formula & space group & method & result \\
\hline
CsYHgSe3 & Cmcm & r2SCAN with spin–orbit coupling & spin splitting of the valence band 0.00 meV; valence-band spin-splitting constant 0.00 eV Å; conduction-band spin splitting 0.00 meV; conduction-band spin-splitting coefficient α 0.00 eV Å \\
Cu2Cr3NbS8 & P2221 & r2SCAN meta-GGA & nearest-neighbour Cu–S distance 2.24 angstrom; nearest-neighbour Cr–S distance 2.37 angstrom; nearest-neighbour Nb–S distance 2.40 angstrom \\
RuAuZn$_2$ & P4/mmm & r2SCAN meta-GGA & volume-specific absorption cross-section σ$_{abs}$/V of a small sphere in H₂O (400–700 nm) 17 μm²/μm³; volume-specific absorption cross-section σ$_{abs}$/V of a small sphere in H₂O (700–1350 nm) 5.8 μm²/μm³ \\
Nb$_3$MnGa$_2$C$_2$ & P3m1 & r2SCAN meta-GGA & enthalpy of formation -0.47 eV atom⁻¹ \\
NbFe4In & F-43m & r2SCAN with spin–orbit coupling & net spin magnetization 1.12 T \\
Mg2NiIn3 & Cmcm & r2SCAN meta-GGA & imaginary part of the interband dielectric function at 0.5 eV 85; imaginary part of the interband dielectric function at 0.75 eV 56; imaginary part of the interband dielectric function at 1 eV 45; imaginary part of the interband dielectric function at 1.25 eV 36; imaginary part of the interband dielectric function at 1.5 eV 34; imaginary part of the interband dielectric function at 2 eV 33 \\
CuSc$_6$S$_5$ & C2/m & r2SCAN meta-GGA & intensity reflection coefficient at 450 nm 33 %; intensity reflection coefficient at 550 nm 51 %; intensity reflection coefficient at 633 nm 60 %; intensity reflection coefficient at 650 nm 61 % \\
YPd$_2$Au$_8$ & C2/m & r2SCAN meta-GGA & Y 4d contribution to N(E$_F$) in states per eV per Y atom 0.63; Pd 4d contribution to N(E$_F$) in states per eV per Pd atom 0.46; Au 5d contribution to N(E$_F$) in states per eV per Au atom 0.091 \\
GaSnO(BO$_3$) & Pnma & r2SCAN meta-GGA & mean Bader basin volume V$_{Bader}$ of Ga 6.9 Å³; mean Bader basin volume V$_{Bader}$ of Sn 23.0 Å³; mean Bader basin volume V$_{Bader}$ of B 1.6 Å³; mean Bader basin volume V$_{Bader}$ of O 13.3 Å³ \\
Rb$_4$PoSe & P4/mmm & r2SCAN+rVV10 & enthalpy of formation -1.15 eV atom⁻¹ \\
MgZr$_4$C$_3$ & R$\bar{3}$m & r2SCAN meta-GGA & enthalpy of formation -0.80 eV atom⁻¹ \\
KCmMo$_2$O$_8$ & I$\bar{4}$ & r2SCAN meta-GGA & basal-plane hole effective mass 13 m₀ \\